Computed values

- NbZrHfGeO₈ [No. 6]: PBEsol mean distance from Nb to its 7 nearest neighbours 2.079 Å, mean distance from Ge to its 7 nearest neighbours 2.184 Å
- TiZr₂NbSi₄ [No. 6]: PBE mean distance from Nb to its 7 nearest neighbours 2.690 Å